crystal & theory & remark & Schottky barrier to the conduction band [eV] & Schottky barrier to the valence band [eV] & experimental value \\
\hline
Os–Cd2SeTe (001) interface & r2SCAN with HSE06 band edges & this method failed a lab check: a barrier's change between two contacts on one III–V crystal; this method failed a lab check: a barrier's change between two nitrides or other such compounds on Si or Ge & 0.131 & 0.966 & - \\
HfRu (110)/Cu3VS4 (110) contact & r2SCAN+rVV10 with HSE06 band edges & this method failed a lab check: a barrier's change between two metals on one substrate & 0.940 & 1.06 & - \\
Au (111)/MgAl2Se4 (0001) contact, coincidence cell 2 & r2SCAN+rVV10 with HSE06 band edges & this method failed a lab check: a barrier's change between two metals on one substrate & 0.910 & 1.05 & - \\
VB2 (10-11)/CaCd2As2 (0001) contact & r2SCAN+rVV10 with HSE06 band edges & this method failed a lab check: a barrier's change between two metals on one substrate & 0.305 & 0.600 & - \\
Fm-3m Au(100) on F-43m InSb(100) & r2SCAN+rVV10 with HSE06 band edges & this method failed a lab check: a barrier's change between two metals on one substrate & 0.145 & 0.0715 & Au on InSb: Schottky barrier for electrons 0.17 eV, Schottky barrier for holes 0 eV (interface Fermi level relative to valence-band maximum) \\
Fm-3m Al(100) on I-42m Cu2ZnSiTe4(001) & r2SCAN+rVV10 with HSE06 band edges & this method failed a lab check: a barrier's change between two metals on one substrate & 0.487 & 0.392 & - \\
Al (100)/cubic C (100) contact & r2SCAN+rVV10 with HSE06 band edges & this method failed a lab check: a barrier's change between two metals on one substrate & 4.57 & 0.737 & Al on C (diamond): Schottky barrier for holes 2.2 eV ((111) face, p-type, not corrected for image-force lowering, internal photoemission yield) \\
hexagonal Co (0001)/CaCN2 (01-12) contact & r2SCAN+rVV10 with HSE06 band edges & this method failed a lab check: a barrier's change between two metals on one substrate & 2.33 & 2.52 & - \\
Fm-3m NiSi2(111) on R-3c AlF3(10-11) & r2SCAN+rVV10 with HSE06 band edges & this method failed a lab check: a barrier's change between two metals on one substrate & 3.75 & 7.00 & - \\
Fm-3m Fe3Si(111) on R-3m RbTmS2(0001) & r2SCAN+rVV10 with HSE06 band edges & this method failed a lab check: a barrier's change between two metals on one substrate; 4f levels left out & 2.92 & 0.263 & - \\
Co2Al9 (001)/AlP (100) contact & r2SCAN+rVV10 with HSE06 band edges & this method failed a lab check: a barrier's change between two metals on one substrate & 1.00 & 1.26 & - \\
Ta (100)/MgPSe3 (0001) contact & r2SCAN+rVV10 with HSE06 band edges & this method failed a lab check: a barrier's change between two metals on one substrate & 1.69 & 1.31 & - \\